Simulation summary

Crystal, Space group, Case, Theory, Remark, Result
(101) surface of α-cristobalite SiO2 with 4.9 Q³ silanols/nm², -, "band of the O-H stretch of hydrogen-bonded OH bonded to Si (one mode per cell) at the reacting site after the step Zn-O-H* + Hf(NMe2)4 → Zn-O-Hf(NMe2)3* + HNMe2 (earlier: ZnMe2 binds at O-H and loses Me as CH4, then H2O replaces the grafted group's Me with OH, releasing CH4), 1.6 nm² cell", rev-vdW-DF2, not checked against measurements; the product may have lower forms, "infrared intensity I⊥ (per cell, field perpendicular to the surface plane) 840 km/mol"
Bi at the Σ17 (530)[001] symmetric tilt grain boundary in bcc Mo, -, one solute atom per 0.87 nm², r²SCAN, not checked against measurements, energy change on moving the solute from a substitutional site in bulk Mo to the free-surface site where cleavage leaves it -3.71 eV
free-standing (011) slab of polar orthorhombic (Pca21) HfO2 with 8 cation layers, -, "polar axis c, with 3 HCl taken up on each face per 37 Å² cell", r²SCAN+rVV10, not checked against measurements; includes the effect of the field from its faces' net charge; it may have no barrier to the lower form; only metastable, excess stress per surface in the direction of the 5.22 Å cell edge (positive values tensile) -1.79 N/m; excess in-plane normal force per unit width per face perpendicular to the 5.22 Å cell edge (positive in tension) -2.21 N/m; unsigned excess shear stress τ per film face along the cell's 5.22 Å side 0.29 N/m
indium phosphide (InP), No. 216, "PKA on the P sublattice, bonded to 4 In, 144-atom cell at 0 K, kicked along [-0.2 -1 -0.57], 29° from pointing at a bonded neighbour, on a line that passes 1.2 Å from the In atom 2.2 Å ahead, one trajectory after a recoil of 14.3 eV", PBEsol on r²SCAN geometries, not checked against measurements, maximum potential energy along the trajectory relative to the perfect crystal 10.83 eV
Ir(cyclo-CCHCHCHCH)* → Ir* + cyclo-CCHCHCHCH* on Ir(100), -, -, harmonic transition-state theory on r²SCAN+rVV10//rev-vdW-DF2, "the same calculation in rev-vdW-DF2 missed its lab check on barriers; an adsorbate's ring lies on the surface, and has nearly left its metal", log10 kf(200 °C) in s⁻¹ 6.4; log10 kf(300 °C) in s⁻¹ 7.6; log10 kf(400 °C) in s⁻¹ 8.4
4H-silicon carbide, -, "Ti-for-Si substitution next to a Cl-for-C substitution (Ti(Si)–Cl(C)), 4H polytype, charge 0, spin 1/2, on the quasi-cubic site of C and the quasi-cubic site of Si, about Cs symmetry, nucleus: Ti with 4 C at 1.96 to 2.39 Å, 1 Cl at 2.41 Å and 1 Si at 2.64 Å, part of the defect and with the most spin", PBEsol on HSE06 geometries, "transition-metal guests' couplings missed their lab check; the ground state is unsure; much of the isotropic part may be the PAW potential's error; the orbital term is left out, and may be large", ⁴⁷Ti isotropic hyperfine coupling constant 23.3 MHz
a-InGaZnO4, -, "O atom (bonded to 1 In, 1 Ga and 1 Zn; to 1 In, 1 Ga and 2 Zn without the defect; 3.23 Å from the defect) at an O vacancy with one H 2.7 Å away (charge -1; as H on metal; the missing O was bonded to 1 In and 2 Zn; the metals nearest to the vacant site are Zn at 1.2 Å, Zn at 1.8 Å, In at 2.3 Å, Ga at 2.9 Å and Ga at 2.9 Å)", r²SCAN, "not checked against measurements; a learned potential made the glass; metals trap two of the electrons, and in HSE06 such forms are almost never as stable as charge +1; without the cell's charged background, about 0.2 eV higher per unit of positive charge; with the core hole its sign may differ", "ΔEB(O 1s, initial state) with respect to the pristine-film O average -0.41 eV; initial-state oxygen 1s core-electron binding energy minus that of the same atom without the defect -0.18 eV"
NiI2 adsorbed on Al-terminated Ni2Al3(10-11), -, -, rev-vdW-DF2, this method missed its lab check on binding energies, "ΔG_ads (harmonic approximation, 200 °C, 10 Pa) -4.24 eV; ΔG_ads (harmonic approximation, 300 °C, 10 Pa) -3.96 eV; ΔG_ads (harmonic approximation, 400 °C, 10 Pa) -3.69 eV"
a-In2O3, -, "In atom (neighbours O at 2.12, 2.12, 2.14, 2.17, 2.27 and 2.33 Å; nearest metal In at 3.10 Å), defect-free, quenched sample 5", HSE06 ΔSCF on r²SCAN geometries, not checked against measurements; a learned potential made the glass, "In 3d chemical shift in binding energy, referenced to the average of all In sites in the defect-free film -0.11 eV"
Si dangling bond back-bonded to two Si and one O near the HfSiO4/Si(001) interface, -, "0.7 Å into the Si from interface 1, the upper (001) face of Si against HfSiO4, total charge 0, reaction: Si-H + HCl → Si-Cl + H2", HISS, one path at one site in one model; the products have a lower arrangement; not checked against measurements, barrier height for the reverse reaction 1.63 eV; reaction energy -0.80 eV
gaseous SnMe3(NiPr2)⁺, -, "doublet, cation of: (diisopropylamido)trimethyltin", ωB97X-D3(BJ), -, center-to-ligand Sn-C separation 2.112 Å; d(Sn–N) 2.184 Å; minimum C-Sn-C angle 114 deg; θ_max(C–Sn–C) 117 deg; smallest angle between Sn–C and Sn–N bonds at the same Sn atom 97 deg; maximum bond angle θ(C-Sn-N) 111 deg
aluminum nitride (AlN), -, "Ti-for-Al substitution next to a Hf-for-Al substitution (Ti(Al)–Hf(Al)), charge -1, spin 3/2, about C1 symmetry, nucleus: Al with 4 N at 1.82 to 1.91 Å, 3.12 Å from the atom with the most spin", r²SCAN on HSE06 geometries, the ground state is unsure, e²qQ/h of ²⁷Al -3.37 MHz; Voronoi spin population of the atom 0.017 electrons
*SiH4 → *SiH3 + *H on Ru(10-15) predosed with silicon to 5.9 atoms nm⁻², -, 1.35 nm² cell, RPBE//rev-vdW-DF2, not checked against measurements; it may split as it lands, reaction energy with each species adsorbed separately -1.00 eV
zircon-type ZrSiO4, -, "Sb(i) diffusion, path: the lowest for long-range travel along one line, charge +3", GGA-PBEsol, not checked against measurements, "barrier height for migration 1.37 eV; volume of migration, defined as +∂Em/∂p -2.5 Å3; biaxial strain sensitivity of the activation energy for migration, (001) plane, tension positive 24 meV/%; strain coefficient of the migration energy under uniaxial tension along [100] 12 meV/%"
reaction [Pt(C2H7NO)(H2O)2]²⁺ + C2H7NO ⇌ [Pt(C2H7NO)2]²⁺ + 2 H2O in aqueous solution, -, "ligand, in any protonation state: ethanolamine", r²SCAN-D4/SMD//B3LYP-D4 with no outer waters, the same calculation in ωB97M-V/SMD missed its lab check; the method's mean absolute error on like measurements is 10.1 log units, log10 K_assoc at T = 25 °C 17.7
α-Al2O3, R-3c, "F on O's site next to N on O's site, charge -1, spin 1/2, about C1 symmetry, nucleus: N with 4 Al at 1.83 to 1.90 Å, part of the defect, 3.24 Å from the atom with the most spin", HSE, this charge is never the stable one, local p-channel spin population (PAW-sphere projection) 0.008 electrons
ferroelectric orthorhombic (Pca2_1) Hf0.5Zr0.5O2(001) sandwiched between HfN(110) electrodes under short-circuit conditions, -, "8 cation planes thick, ordered alloy, rock-salt HfN strained to fit the film, abrupt single-domain model, polarization counted from cubic fluorite", PBEsol with a finer k-mesh on r²SCAN+rVV10 geometries, the same calculation in r2SCAN+rVV10 missed its lab check; the electrode is strained by up to 5.1%; a band edge may be pinned at the Fermi level; electrons in the film probably pin an interface's barrier; includes any change in the interface's bonding, n-type SBH difference between polarization states (away from minus toward the electrode) 0.58 eV
cubic dysprosium oxide, -, Ni in an interstitial position (Ni(i)), r²SCAN with HSE06 band edges, a lower state may be missing; a further charge may be stable, lowest stable charge state 0.00 e